Relaxed structures from a DFT study of the reaction La-O + HCl → La-Cl + H-O of one molecule with one La-O bond in amorphous LaAlO3

They can include metastable forms, forms that only their symmetry keeps from distorting, and reference structures, such as a clean host or a free molecule. Many lattices were held, and may come from another functional. Learned potentials proposed many of the starting structures, and made any amorphous part.

A cell of the film after the reaction (21 Al, 1 Cl, 1 H, 21 La and 63 O atoms), relaxed in r2SCAN+rVV10:
107
Lattice="11.3335 0.2882 -0.0086 0.2871 11.6971 -0.0425 -0.0135 -0.0481 11.3917" pbc="T T T"
O 6.247 3.993 0.008
Al 2.472 9.645 0.015
Al 6.573 5.719 0.053
O 3.028 8.008 0.373
Al 10.644 9.247 0.357
La 11.183 1.055 0.645
Al 2.367 3.714 0.612
O 5.164 1.345 0.749
O 8.042 6.344 0.838
O 9.527 3.072 0.932
O 5.375 6.706 0.888
O 1.569 5.223 1.045
La 10.243 5.31 1.035
O 3.169 10.826 1.103
O 1.253 2.53 1.2
Al 5.412 3.015 1.229
O 3.808 3.601 1.575
Al 4.037 7.478 1.739
O 9.241 0.466 2.091
O 10.476 9.447 2.15
La 5.691 11.004 2.071
O 7.648 9.746 2.415
O 4.93 8.768 2.562
O 6.387 3.017 2.686
La 7.154 7.541 2.74
Al 9.147 10.604 2.68
Al 2.442 10.705 2.7
Al 1.784 5.671 2.791
O 0.867 0.176 2.891
O 3.311 6.521 2.998
O 0.37 6.671 2.964
La 2.53 2.003 3.141
La 8.787 2.642 3.101
O 9.464 4.965 3.188
Al 0.321 8.367 3.282
O 1.907 9.149 3.259
O 3.765 11.281 3.711
O 2.05 4.299 3.896
O 6.573 0.469 3.965
Al 6.061 2.133 4.187
O 9.061 10.655 4.493
O 4.416 2.378 4.614
O 5.845 6.936 4.556
O 8.914 7.509 4.63
Al 9.662 5.832 4.691
La 4.375 4.992 4.76
La 4.014 8.883 4.819
O 11.095 9.044 4.906
O 9.788 1.888 5.136
La 0.292 11.507 5.132
O 7.206 2.868 5.24
O 1.7 1.528 5.272
Al 7.382 11.065 5.255
Al 9.342 9.111 5.385
O 11.172 5.763 5.582
O 5.664 10.487 5.687
O 8.62 5.107 5.931
La 1.268 3.626 6.148
O 3.04 7.046 6.061
La 3.713 0.581 6.204
Al 8.413 2.101 6.223
O 7.717 9.387 6.204
O 2.495 10.414 6.414
La 7.282 6.843 6.512
O 3.32 4.078 6.647
O 7.524 0.553 6.652
La 0.746 7.308 6.676
O 5.351 5.611 6.988
O 11.332 0.693 7.375
Al 4.183 6.876 7.374
O 5.149 8.362 7.414
Al 6.275 9.76 7.359
Cl 10.207 9.879 7.508
O 9.072 2.571 7.808
O 9.339 7.06 7.817
La 10.021 4.896 7.86
O 5.651 11.323 8.107
Al 6.731 0.767 8.238
O 0.857 5.544 8.16
O 3.3 1.79 8.347
Al 10.557 1.799 8.413
O 0.455 2.796 8.462
La 1.509 10.612 8.534
O 6.24 2.393 8.629
La 4.626 3.987 8.564
O 1.127 8.247 8.95
O 7.167 9.228 8.946
O 3.676 6.533 9.007
Al 1.898 2.281 9.316
H 0.247 8.302 9.364
O 7.495 0.322 9.745
O 6.579 6.349 9.819
La 8.736 7.412 9.928
O 3.363 9.928 9.911
O 10.129 1.357 10.016
O 9.355 4.91 10.084
La 5.106 8.223 10.081
O 1.711 0.768 10.187
La 1.668 6.235 10.176
La 4.205 0.319 10.269
O 2.574 3.668 10.251
Al 7.643 10.384 10.272
La 8.218 2.7 10.36
O 9.095 9.67 11.002
O 10.855 7.536 11.179
O 6.095 10.233 11.166
O 0.716 9.883 11.306

A cell of the film after the reaction (21 Al, 1 Cl, 1 H, 21 La and 63 O atoms), relaxed in r2SCAN+rVV10:
107
Lattice="11.4109 -0.0648 0.4733 -0.0711 11.2932 -0.0575 0.4808 -0.0543 11.5943" pbc="T T T"
La 0.841 8.589 0.453
Cl 7.724 7.495 0.737
O 9.419 2.683 0.874
O 5.521 9.532 0.904
La 7.568 10.294 0.924
La 4.282 0.063 0.999
Al 1.269 2.476 1.148
O 4.844 2.562 1.256
La 8.217 4.647 1.389
Al 9.856 1.141 1.554
Al 0.529 5.555 1.555
O 2.361 1.247 1.848
O 1.3 4.033 1.967
O 1.619 6.885 2.039
La 3.613 4.788 2.196
O 0.54 10.143 2.222
O 4.911 6.762 2.351
O 11.33 1.538 2.531
O 8.777 0.323 2.691
O 10.331 7.938 2.744
Al 1.142 0.421 2.799
Al 5.691 2.468 2.776
O 10.43 5.207 2.904
O 7.144 3.373 2.963
O 5.403 0.823 3.375
O 7.877 6.298 3.499
Al 9.576 6.595 3.556
Al 2.174 7.451 3.634
Al 5.055 8.011 3.598
O 6.259 9.37 3.693
O 4.663 3.482 3.835
O 3.424 8.689 3.776
Al 11.05 9.084 3.855
O 2.708 5.922 4.261
Al 9.063 0.108 4.399
O 0.837 8.336 4.408
Al 5.985 10.942 4.438
O 1.632 0.307 4.451
La 10.922 3.423 4.649
La 6.4 4.92 4.737
O 9.767 9.859 4.738
O 1.805 3.241 4.965
O 9.964 1.394 5.128
O 5.528 7.267 5.146
La 3.654 1.872 5.237
O 7.558 0.049 5.293
O 9.737 6.783 5.322
La 7.719 8.389 5.424
O 8.68 4.101 5.521
Al 2.293 4.863 5.567
O 4.874 10.885 5.831
La 2.584 9.825 5.873
O 0.683 5.315 6.086
Al 8.924 5.584 6.374
O 5.795 3.012 6.465
O 3.607 4.757 6.731
O 7.381 6.279 6.743
La 11.597 0.799 6.889
O 2.54 0.833 6.955
La 8.037 2.114 7.004
La 11.245 7.572 7.05
O 2.423 7.825 6.985
O 0.343 9.898 6.98
O 10.561 2.904 7.232
O 6.662 9.224 7.364
Al 5.49 10.564 7.489
Al 4.829 3.866 7.648
La 4.984 7.109 7.569
Al 11.258 4.389 7.832
O 9.854 5.484 7.847
O 9.214 8.334 8.139
O 4.192 9.681 8.304
O 6.367 0.553 8.39
O 5.584 5.084 8.636
Al 2.076 7.855 8.693
O 9.085 0.706 8.781
O 0.63 3.998 8.833
O 0.698 6.785 8.816
Al 7.644 8.736 8.78
O 4.016 3.012 8.951
O 7.907 3.178 9.146
La 2.449 1.318 9.245
O 11.674 0.861 9.282
La 7.897 5.552 9.371
O 3.456 7.16 9.506
O 6.552 7.564 9.482
Al 7.58 0.298 9.642
O 1.752 9.368 9.607
La 10.543 10.124 9.577
La 2.625 4.849 9.878
Al 3.494 9.729 9.945
O 7.989 9.928 10.013
La 10.217 2.532 10.127
O 3.91 0.085 10.493
La 5.888 3.023 10.639
Al 11.122 6.235 10.657
O 9.814 5.129 10.775
O 1.808 2.703 11.062
O 10.718 7.97 11.108
O 7.053 0.838 11.239
O 6.996 4.816 11.455
O 0.883 5.973 11.47
O 4.124 5.121 11.558
La 5.31 7.305 11.582
O 3.532 9.013 11.577
H 9.91 7.927 11.673
O 10.353 -0.073 11.807

A cell of the film with the gas or its products, at a minimum along the reaction's path (21 Al, 1 Cl, 1 H, 21 La and 63 O atoms), relaxed in r2SCAN+rVV10:
107
Lattice="11.4109 -0.0648 0.4733 -0.0711 11.2932 -0.0575 0.4808 -0.0543 11.5943" pbc="T T T"
O 3.021 9.236 0.108
La 0.526 8.825 0.445
O 10.257 10.877 0.375
Cl 7.47 7.005 0.696
O 5.804 9.672 0.704
O 9.624 2.501 0.771
La 8.014 9.726 0.908
O 5.247 1.938 1.109
Al 1.326 2.558 1.226
La 4.151 11.096 1.325
La 8.363 4.33 1.361
Al 10.011 0.957 1.508
Al 0.425 5.699 1.538
O 2.435 1.405 2.039
O 1.185 4.169 1.951
O 1.469 7.036 2.083
La 3.463 4.974 2.341
O 4.77 6.934 2.384
O 0.575 10.222 2.355
O 11.382 1.569 2.538
O 8.845 0.167 2.597
Al 5.735 2.368 2.724
O 10.285 5.325 2.818
O 10.137 8.146 2.84
Al 1.162 0.521 2.888
O 7.206 3.271 2.976
O 5.246 0.866 3.58
O 4.69 3.52 3.601
Al 9.471 6.69 3.561
Al 2.134 7.68 3.598
O 7.76 6.508 3.656
Al 4.987 8.087 3.697
O 3.4 8.922 3.738
O 6.199 9.42 3.747
Al 11.015 9.194 3.957
Al 9.042 0.146 4.335
O 2.735 6.216 4.316
O 0.818 8.458 4.479
Al 5.924 10.967 4.542
O 1.57 0.44 4.555
La 10.974 3.484 4.648
O 1.946 3.531 4.713
La 6.366 4.971 4.715
O 9.794 9.992 4.897
O 9.918 1.488 5.006
O 7.541 0.127 5.234
La 3.559 1.988 5.222
O 5.455 7.327 5.227
O 9.768 6.779 5.325
O 8.678 4.16 5.438
Al 2.36 5.053 5.544
La 7.716 8.396 5.478
La 2.579 9.922 5.991
O 4.881 10.904 5.981
O 0.786 5.395 6.177
O 5.752 3.054 6.386
Al 8.94 5.589 6.383
O 3.698 4.83 6.638
La 8.008 2.174 6.75
O 7.378 6.258 6.757
La 11.361 0.681 6.91
O 2.442 0.902 6.983
O 10.735 2.947 7.064
La 11.278 7.54 7.07
O 2.497 7.892 7.115
O 0.422 9.849 7.07
O 6.674 9.25 7.433
Al 4.832 3.899 7.63
La 4.935 7.147 7.62
Al 5.508 10.579 7.615
O 9.884 5.41 7.847
Al 11.36 4.38 7.851
O 9.204 8.229 8.062
O 9.207 0.526 8.181
O 6.428 0.554 8.517
O 4.224 9.768 8.493
O 5.524 5.135 8.634
O 7.932 3.215 8.821
O 0.783 3.911 8.803
Al 2.082 7.937 8.817
Al 7.687 8.668 8.791
O 4.029 2.969 8.877
O 0.583 7.009 8.908
Al 7.949 0.203 9.35
La 2.328 1.407 9.26
La 7.818 5.476 9.332
O 11.539 0.848 9.408
O 6.56 7.553 9.518
O 3.415 7.149 9.629
La 10.687 9.939 9.614
O 1.799 9.505 9.689
La 10.045 2.532 9.992
La 2.677 4.85 10.021
O 8.171 9.892 9.955
Al 3.507 9.967 10.1
La 5.962 2.278 10.422
O 4.019 0.305 10.652
O 9.808 5.102 10.74
O 8.042 1.204 10.754
Al 10.948 6.448 10.755
O 2.075 2.795 11.166
O 10.503 8.107 11.271
O 6.915 4.305 11.408
O 0.812 6.091 11.46
H 6.02 4.68 11.625
La 5.185 7.487 11.585
O 4.309 5.219 11.705

A cell of the film after the reaction (21 Al, 1 Cl, 1 H, 21 La and 63 O atoms), relaxed in r2SCAN+rVV10:
107
Lattice="11.4109 -0.0648 0.4733 -0.0711 11.2932 -0.0575 0.4808 -0.0543 11.5943" pbc="T T T"
O 3.015 9.228 0.107
La 0.526 8.822 0.448
Cl 7.476 7.038 0.681
O 5.786 9.684 0.686
O 9.612 2.519 0.788
La 7.991 9.774 0.879
O 5.241 1.937 1.111
Al 1.316 2.561 1.223
La 4.138 11.095 1.33
La 8.358 4.362 1.373
Al 10.004 0.972 1.517
Al 0.434 5.7 1.54
O 1.199 4.171 1.949
O 2.426 1.406 2.028
O 1.477 7.036 2.084
La 3.469 4.978 2.341
O 4.763 6.945 2.372
O 0.57 10.229 2.353
O 11.375 1.579 2.549
O 8.834 0.181 2.6
Al 5.732 2.369 2.724
O 10.301 5.319 2.828
O 10.153 8.136 2.838
Al 1.158 0.526 2.889
O 7.2 3.277 2.971
O 5.245 0.867 3.58
O 4.688 3.518 3.606
O 7.772 6.479 3.629
Al 9.481 6.686 3.559
Al 2.135 7.679 3.601
Al 4.986 8.088 3.692
O 3.399 8.921 3.744
O 6.196 9.424 3.746
Al 11.016 9.194 3.955
Al 9.038 0.148 4.338
O 2.732 6.212 4.321
O 0.819 8.46 4.479
Al 5.924 10.971 4.544
O 1.578 0.441 4.554
La 10.975 3.481 4.648
O 1.942 3.523 4.721
La 6.374 4.962 4.715
O 9.784 9.986 4.886
O 9.921 1.483 5.013
O 7.539 0.133 5.239
La 3.566 1.99 5.23
O 5.462 7.318 5.213
O 9.763 6.781 5.324
O 8.682 4.157 5.443
Al 2.355 5.048 5.548
La 7.716 8.394 5.468
La 2.579 9.924 5.991
O 4.88 10.907 5.983
O 0.778 5.389 6.174
O 5.759 3.052 6.395
Al 8.94 5.591 6.383
O 3.692 4.82 6.645
O 7.376 6.256 6.749
La 8.019 2.174 6.764
La 11.373 0.689 6.915
O 2.447 0.905 6.987
O 10.724 2.945 7.071
La 11.279 7.539 7.067
O 2.5 7.891 7.111
O 0.421 9.849 7.069
O 6.673 9.247 7.422
Al 4.834 3.896 7.636
La 4.938 7.141 7.613
Al 5.511 10.579 7.615
O 9.878 5.41 7.85
Al 11.351 4.379 7.853
O 9.203 8.223 8.044
O 9.214 0.525 8.187
O 6.434 0.551 8.52
O 4.23 9.769 8.496
O 5.532 5.133 8.631
O 0.777 3.911 8.802
Al 2.086 7.929 8.813
Al 7.688 8.66 8.776
O 4.035 2.969 8.891
O 7.937 3.199 8.853
O 0.592 6.993 8.902
La 2.336 1.4 9.264
La 7.821 5.472 9.337
Al 7.954 0.196 9.35
O 11.549 0.848 9.403
O 6.561 7.547 9.505
O 3.42 7.143 9.622
La 10.693 9.941 9.612
O 1.801 9.498 9.685
O 8.172 9.879 9.941
La 10.058 2.525 10.015
La 2.67 4.846 10.018
Al 3.508 9.962 10.102
La 5.977 2.274 10.429
O 4.013 0.3 10.659
O 9.807 5.107 10.747
O 8.047 1.167 10.777
Al 10.954 6.448 10.752
O 2.031 2.793 11.156
O 10.519 8.113 11.257
O 6.91 4.316 11.416
O 0.812 6.093 11.464
H 6.009 4.683 11.624
La 5.183 7.484 11.576
O 4.302 5.216 11.703
O 10.729 10.848 11.964

A cell of the film after the reaction (21 Al, 1 Cl, 1 H, 21 La and 63 O atoms), relaxed in r2SCAN+rVV10:
107
Lattice="11.4109 -0.0648 0.4733 -0.0711 11.2932 -0.0575 0.4808 -0.0543 11.5943" pbc="T T T"
O 3.244 9.018 0.123
O 9.946 10.961 0.442
La 0.724 8.752 0.532
O 9.359 2.557 0.941
Al 1.19 2.393 1.013
La 8.38 4.812 1.185
La 4.426 11.215 1.155
Al 0.6 5.669 1.392
O 4.602 2.578 1.542
O 5.818 8.891 1.502
La 8.168 9.248 1.532
Al 9.777 0.991 1.639
O 2.325 1.184 1.696
O 1.185 4.034 1.712
O 1.688 6.906 2.043
O 6.865 3.803 2.398
La 3.449 4.663 2.407
O 0.596 10.163 2.354
O 11.311 1.524 2.516
O 10.469 5.462 2.614
O 4.907 6.585 2.551
Al 1.173 0.47 2.808
O 7.934 6.851 2.836
O 8.807 0.143 2.856
Al 5.712 2.621 2.907
O 10.248 8.171 2.865
Al 5.258 8.307 3.26
O 5.459 0.991 3.594
Al 9.541 6.648 3.577
Al 2.34 7.547 3.584
O 3.548 8.855 3.586
O 6.505 9.655 3.779
Al 11.117 9.149 4.032
O 4.813 3.651 4.083
La 6.402 5.508 4.225
La 10.935 3.522 4.279
O 2.77 6.079 4.422
O 0.992 8.372 4.449
O 1.746 0.371 4.451
O 1.887 3.415 4.467
Al 9.212 0.214 4.558
O 9.101 5.055 4.609
Al 6.154 11.148 4.627
Cl 7.592 2.834 4.972
O 5.626 7.613 4.999
O 10.019 10.062 5.028
O 10.271 1.494 5.055
La 3.537 1.919 5.17
O 9.64 7.303 5.33
Al 2.2 4.852 5.5
O 7.76 0.012 5.578
La 7.744 8.73 5.638
La 2.708 9.827 5.846
O 0.525 5.14 5.925
O 5.009 10.925 5.997
H 5.958 2.882 6.084
Al 8.927 5.843 6.139
O 7.308 6.263 6.555
O 3.316 4.385 6.768
La 11.602 0.708 6.917
O 5.476 2.561 6.88
O 2.523 0.897 6.959
O 2.472 7.868 7.049
O 0.47 9.869 7.043
La 11.283 7.638 7.069
La 4.971 7.155 7.54
La 7.998 1.858 7.609
O 10.295 2.755 7.56
O 9.745 5.483 7.622
O 6.604 9.207 7.612
Al 11.08 4.32 7.741
Al 5.482 10.576 7.695
Al 4.593 3.785 7.798
O 9.166 8.419 8.291
O 5.479 5.116 8.431
O 4.107 9.772 8.444
O 0.618 4.145 8.696
O 6.426 0.392 8.761
Al 2.073 7.985 8.763
O 0.508 7.176 8.872
Al 7.603 8.725 9.03
La 7.833 5.492 9.199
O 11.715 0.762 9.33
La 2.538 1.156 9.283
O 3.973 3.035 9.253
O 9.024 0.657 9.424
O 7.71 3.186 9.41
O 3.398 7.094 9.494
O 6.523 7.457 9.555
O 1.817 9.442 9.808
La 10.504 10.034 9.816
La 2.488 4.867 9.906
Al 7.494 0.151 10.196
Al 3.57 9.744 10.157
La 10.506 2.523 10.25
O 7.876 9.753 10.43
O 9.81 5.301 10.643
O 3.971 0.09 10.736
Al 10.963 6.593 10.739
O 1.472 2.576 10.916
La 5.8 3.152 11.013
O 6.971 5.218 11.402
O 0.904 6.17 11.35
O 10.418 8.097 11.498
O 6.733 0.829 11.596
O 4.074 4.948 11.666
La 5.306 7.058 11.665

A cell of the film after the reaction (21 Al, 1 Cl, 1 H, 21 La and 63 O atoms), relaxed in r2SCAN+rVV10:
107
Lattice="11.3335 0.2882 -0.0086 0.2871 11.6971 -0.0425 -0.0135 -0.0481 11.3917" pbc="T T T"
O 6.086 3.976 -0.019
O 0.747 9.751 -0.025
Al 2.517 9.593 0.088
Al 10.604 9.103 0.339
O 3.179 7.962 0.352
Al 2.295 3.724 0.556
Al 6.604 5.554 0.562
La 11.158 1.053 0.715
O 5.414 1.328 0.72
La 10.578 4.902 0.81
O 9.457 2.927 1.188
Al 5.154 3.016 1.17
O 1.631 5.328 1.225
O 3.051 10.862 1.177
O 1.095 2.614 1.289
O 8.858 0.305 1.395
O 8.002 5.583 1.644
O 5.286 6.176 1.616
O 3.627 3.559 1.816
Al 4.023 7.409 1.798
La 5.547 10.977 2.027
O 10.402 9.511 2.132
O 7.511 9.752 2.219
Al 8.978 10.655 2.408
O 4.897 8.754 2.532
O 6.119 3.179 2.718
La 7.14 7.57 2.675
Al 2.328 10.83 2.793
O 0.685 0.239 2.974
O 10.474 4.896 3.033
Al 1.638 5.802 2.954
O 3.115 6.768 3.142
La 2.201 2.206 3.326
La 8.611 3.514 3.336
O 0.285 6.887 3.397
Al 0.209 8.627 3.42
O 1.816 9.278 3.359
O 3.614 11.449 3.796
O 6.338 0.514 3.9
O 2.161 4.495 4.047
La 4.552 4.95 3.983
Al 5.877 2.163 4.172
O 8.849 10.762 4.232
Al 10.203 6.144 4.255
O 9.069 7.658 4.302
O 5.786 6.922 4.542
O 4.241 2.441 4.699
La 3.908 8.732 4.844
O 9.56 1.977 4.998
O 8.788 5.216 5.111
Al 9.212 9.232 5.076
O 10.969 9.408 5.069
Al 7.234 11.097 5.113
La 11.249 0.353 5.335
O 6.998 2.94 5.269
O 1.53 1.778 5.535
O 11.333 5.75 5.573
O 5.643 10.36 5.568
Al 8.218 2.013 6.116
La 3.576 0.546 6.194
O 7.829 9.409 6.164
La 7.323 6.764 6.286
O 2.892 7.182 6.254
La 2.025 4.053 6.443
O 4.176 4.908 6.495
O 2.271 10.653 6.544
O 7.333 0.515 6.551
La 0.633 7.413 6.718
La 10.016 4.718 7.139
O 5.138 8.242 7.196
Al 6.246 9.646 7.217
Al 4.283 6.554 7.284
O 9.369 6.905 7.541
O 10.698 0.329 7.588
O 8.856 2.528 7.657
O 6.06 5.93 7.957
O 5.589 11.152 8.045
O 3.055 2.581 8.07
O 0.786 5.418 8.062
Al 6.684 0.585 8.22
O 0.187 2.683 8.421
Al 10.167 1.697 8.502
La 1.278 10.495 8.707
O 0.71 8.239 8.812
O 7.168 9.073 8.825
La 4.987 4.014 8.895
O 5.946 1.961 8.973
O 3.647 6.395 8.985
H 0.104 3.36 9.147
Al 1.981 2.522 9.508
O 7.973 11.731 9.487
La 8.787 7.391 9.694
La 5.069 8.18 9.838
Cl 8.79 4.525 9.854
O 3.289 9.918 9.941
O 1.747 0.817 9.967
La 1.519 6.406 10.063
La 4.17 0.42 10.232
O 9.965 1.463 10.19
Al 7.6 10.2 10.202
O 1.179 3.927 10.409
O 3.42 2.915 10.683
O 6.768 6.883 10.865
O 9.075 9.48 10.891
O 6.036 10.264 11.038
La 7.858 1.84 11.18
O 10.669 7.328 11.298

A cell of the film after the gas was taken out (21 Al, 21 La and 63 O atoms), relaxed in r2SCAN+rVV10:
105
Lattice="11.3335 0.2882 -0.0086 0.2871 11.6971 -0.0425 -0.0135 -0.0481 11.3917" pbc="T T T"
O 6.163 3.934 0.043
Al 6.573 5.627 -0.004
Al 2.488 9.697 0.083
O 3.086 8.056 0.341
Al 10.643 9.133 0.375
Al 2.244 3.75 0.53
O 8.166 6.101 0.607
La 11.211 1.081 0.71
O 5.353 1.387 0.782
La 10.547 4.94 0.752
O 5.451 6.646 0.902
O 9.303 3.07 1.236
O 1.616 5.342 1.241
O 3.05 10.939 1.188
Al 5.239 3.088 1.303
O 1.07 2.66 1.38
O 8.891 0.323 1.49
O 3.635 3.568 1.729
Al 4.082 7.449 1.67
La 5.623 11.013 2.025
O 10.469 9.477 2.187
O 4.957 8.775 2.449
O 7.585 9.739 2.393
La 7.253 7.534 2.48
Al 9.06 10.656 2.493
O 6.189 3.218 2.83
Al 2.364 10.807 2.816
O 10.078 5.152 2.912
O 0.717 0.203 3.001
Al 1.812 5.766 2.955
O 3.36 6.627 3.031
La 2.365 2.156 3.268
O 1.911 9.215 3.334
Al 0.304 8.561 3.45
La 8.694 3.403 3.504
O 0.444 6.821 3.504
O 3.713 11.348 3.798
O 6.411 0.528 3.972
O 2.17 4.432 4.091
Al 5.922 2.175 4.259
Al 10.191 6.162 4.326
O 5.983 6.907 4.301
O 9.112 7.678 4.333
O 8.982 10.816 4.322
La 4.515 5.003 4.643
La 4.138 8.772 4.676
O 4.295 2.444 4.816
Al 9.302 9.245 5.119
O 11.067 9.335 5.106
O 9.619 2.042 5.221
O 8.815 5.199 5.217
Al 7.323 11.118 5.194
La 11.249 0.287 5.386
O 1.599 1.578 5.41
O 7.032 2.935 5.371
O 11.303 5.691 5.618
O 5.745 10.331 5.636
O 3.212 7.096 5.94
La 7.407 6.828 6.219
O 7.944 9.445 6.24
La 3.593 0.462 6.271
Al 8.225 2.056 6.298
La 1.685 3.673 6.461
La 0.957 7.301 6.62
O 2.215 10.635 6.585
O 7.35 0.537 6.658
O 3.521 4.744 6.915
O 5.732 5.556 6.898
La 10.034 4.718 7.318
Al 4.274 6.557 7.274
O 5.27 8.186 7.316
Al 6.325 9.632 7.304
O 10.564 0.304 7.651
O 9.179 6.707 7.814
O 8.778 2.629 7.857
O 2.932 2.184 8.117
O 0.778 5.481 8.082
O 5.595 11.111 8.117
Al 6.64 0.587 8.309
O 0.203 2.614 8.263
Al 10.193 1.761 8.551
O 0.875 8.249 8.662
La 1.203 10.508 8.712
La 4.773 3.97 8.795
O 7.221 9.092 8.924
O 5.84 1.967 8.993
O 3.705 6.521 8.963
Al 1.637 2.538 9.456
O 7.959 11.773 9.573
O 6.551 6.261 9.783
La 8.707 7.356 9.874
La 5.018 8.266 9.897
O 3.268 10.047 9.946
La 1.521 6.421 10.056
La 3.991 0.61 10.245
O 1.522 0.878 10.175
O 9.923 1.659 10.261
Al 7.628 10.228 10.269
O 3.264 3.031 10.536
O 1.013 3.974 10.477
O 9.07 9.489 11.006
O 6.105 10.203 11.16
La 7.823 1.838 11.268
O 10.784 7.391 11.267
O 0.703 9.803 11.345

A cell of the film with the gas or its products, at a minimum along the reaction's path (21 Al, 1 Cl, 1 H, 21 La and 63 O atoms), relaxed in r2SCAN+rVV10:
107
Lattice="11.3085 -0.0974 0.2055 -0.0969 11.4172 0.0077 0.2044 0.0072 11.6078" pbc="T T T"
La 10.053 0.749 0.215
Al 9.415 4.155 0.429
O 8.096 5.534 0.417
O 11.032 3.196 0.518
O 5.187 4.02 0.622
O 0.955 5.91 0.595
La 3.521 5.887 0.632
Al 1.287 10.458 0.727
O 0.868 0.726 0.984
O 8.297 2.847 1.005
O 2.439 3.699 0.976
O 6.213 9.951 0.995
O 3.909 1.303 1.252
Al 0.574 4.394 1.45
Al 4.211 3.002 1.671
O 0.165 9.319 1.692
O 5.36 6.825 1.824
La 10.218 7.198 1.833
O 10.096 4.867 2.042
O 8.584 11.325 1.969
O 8.161 8.149 2.089
Al 7.642 9.853 2.071
La 6.912 4.892 2.372
O 2.245 10.473 2.463
La 4.649 10.624 2.723
O 5.785 2.878 2.825
La 1.688 1.538 2.866
La 7.956 1.716 3.21
O 0.925 4.143 3.168
Al 0.766 9.878 3.234
O 3.22 5.963 3.264
O 3.493 3.181 3.35
Al 4.669 6.934 3.469
O 6.91 9.845 3.735
Al 2.505 4.522 3.875
O 4.043 8.544 3.858
O 0.131 11.295 3.992
O 9.942 6.934 4.246
O 3.565 0.877 4.31
O 6.059 0.851 4.262
Al 4.852 2.236 4.29
O 8.146 4.017 4.293
O 6.032 6.225 4.367
O 0.941 8.523 4.381
La 7.75 7.871 4.681
La 10.309 4.594 4.933
Al 2.632 8.558 4.938
O 8.982 0.815 5.129
O 0.127 2.298 5.281
Al 10.668 0.586 5.453
Al 10.842 7.77 5.533
O 2.146 4.212 5.557
Al 3.408 0.232 5.913
O 4.99 3.053 5.859
O 2.68 10.052 5.851
La 7.001 11.053 5.985
O 9.711 9.02 6.072
O 3.026 7.406 6.153
Al 1.457 2.782 6.322
La 6.841 4.538 6.251
O 11.251 6.461 6.623
O 8.046 6.515 6.702
O 6.611 8.813 6.73
O 2.458 1.419 6.832
O 4.824 0.003 6.963
O 10.853 0.036 7.127
O 9.338 4.22 7.061
La 2.062 5.763 7.368
La 4.328 8.922 7.424
Cl 7.261 1.943 7.516
Al 9.752 10.008 7.547
O 0.848 3.52 7.78
O 5.426 6.609 7.818
Al 7.016 7.435 7.772
La 4.517 2.263 8.129
O 8.258 10.696 8.142
La 9.973 2.368 8.252
La 9.781 6.013 8.636
La 1.232 11.201 8.671
O 6.158 4.116 8.763
O 10.701 9.238 8.773
O 3.523 4.55 8.94
O 2.649 9.418 8.864
Al 5.061 5.444 9.091
H 8.623 0.532 9.262
O 7.913 7.461 9.265
O 0.858 5.864 9.365
O 11.403 1.427 9.818
O 2.956 1.483 9.867
O 5.141 9.086 9.885
O 8.542 1.167 10.042
La 1.498 3.364 10.148
O 9.499 4.027 10.147
La 6.894 10.597 10.214
O 5.54 1.117 10.395
Al 3.453 9.132 10.385
Al 10.424 9.171 10.499
O 5.306 6.244 10.601
La 7.054 3.135 10.709
Al 1.06 6.906 10.738
O 0.438 10.323 10.834
O 10.771 7.54 11.032
O 2.59 7.749 11.021
O 8.918 9.78 11.129
Al 3.95 0.796 11.165
O 3.158 10.542 11.443
La 7.047 7.503 11.492

A cell of the film after the reaction (21 Al, 1 Cl, 1 H, 21 La and 63 O atoms), relaxed in r2SCAN+rVV10:
107
Lattice="11.3085 -0.0974 0.2055 -0.0969 11.4172 0.0077 0.2044 0.0072 11.6078" pbc="T T T"
La 10.057 0.752 0.214
Al 9.416 4.162 0.434
O 8.131 5.57 0.439
O 11.028 3.193 0.518
O 5.188 4.016 0.621
O 0.956 5.9 0.586
La 3.524 5.882 0.629
Al 1.284 10.455 0.728
O 0.868 0.724 0.987
O 8.282 2.871 1.012
O 2.438 3.693 0.975
O 6.212 9.955 0.995
O 3.911 1.299 1.253
Al 0.579 4.388 1.451
Al 4.214 2.998 1.672
O 0.161 9.314 1.69
O 5.361 6.824 1.822
La 10.208 7.19 1.825
O 8.58 11.333 1.962
O 10.108 4.86 2.057
O 8.161 8.158 2.095
Al 7.642 9.86 2.07
La 6.914 4.892 2.369
O 2.243 10.469 2.463
La 4.648 10.622 2.723
O 5.784 2.877 2.826
La 1.689 1.535 2.868
La 7.954 1.719 3.213
O 0.93 4.134 3.17
Al 0.763 9.873 3.232
O 3.222 5.958 3.261
O 3.493 3.177 3.351
Al 4.669 6.932 3.467
O 6.908 9.852 3.735
Al 2.507 4.519 3.876
O 4.043 8.542 3.857
O 0.128 11.29 3.99
O 9.94 6.936 4.243
O 3.569 0.874 4.31
O 6.063 0.858 4.272
Al 4.852 2.236 4.293
O 8.144 4.018 4.29
O 6.033 6.225 4.365
O 0.941 8.522 4.383
La 7.749 7.875 4.678
La 10.309 4.595 4.925
Al 2.632 8.557 4.938
O 8.982 0.817 5.131
O 0.128 2.295 5.278
Al 10.668 0.584 5.451
Al 10.84 7.769 5.532
O 2.147 4.212 5.558
Al 3.41 0.231 5.914
O 4.986 3.055 5.861
O 2.682 10.051 5.851
La 7.002 11.055 5.988
O 9.71 9.02 6.072
La 6.841 4.539 6.248
O 3.027 7.405 6.153
Al 1.457 2.781 6.321
O 11.25 6.459 6.62
O 8.046 6.515 6.699
O 6.611 8.814 6.731
O 2.457 1.418 6.83
O 4.824 0.004 6.966
O 10.855 0.035 7.126
O 9.339 4.217 7.058
La 2.061 5.763 7.366
La 4.328 8.921 7.424
Cl 7.258 1.946 7.519
Al 9.753 10.007 7.546
O 0.847 3.518 7.78
O 5.425 6.611 7.819
Al 7.016 7.434 7.771
La 4.513 2.266 8.129
O 8.261 10.7 8.144
La 9.972 2.363 8.245
La 9.78 6.009 8.636
La 1.231 11.201 8.672
O 6.156 4.117 8.761
O 10.702 9.24 8.773
O 3.521 4.557 8.947
O 2.649 9.419 8.865
Al 5.062 5.447 9.094
H 8.623 0.532 9.266
O 7.914 7.458 9.264
O 0.854 5.863 9.36
O 11.4 1.429 9.816
O 2.953 1.484 9.868
O 5.14 9.086 9.886
O 8.542 1.168 10.046
La 1.496 3.367 10.148
O 9.487 4.031 10.153
La 6.892 10.597 10.213
O 5.537 1.116 10.391
Al 3.452 9.132 10.385
Al 10.423 9.17 10.499
O 5.315 6.243 10.604
La 7.053 3.129 10.703
Al 1.061 6.903 10.734
O 0.433 10.328 10.835
O 10.776 7.541 11.029
O 2.593 7.744 11.017
O 8.913 9.771 11.128
Al 3.947 0.796 11.165
O 3.155 10.54 11.443
La 7.052 7.509 11.494
